Calculated properties

PdIrGeSi in Pm was studied in DFT-PBE (remark: doubtful: it includes the strain energy of another functional's geometry), where its heat of formation equals -0.51 eV atom⁻¹.
Within DFT-PBEsol, InHfZr3AlN2 in P3m1 is found to have a heat of formation of -1.23 eV atom⁻¹.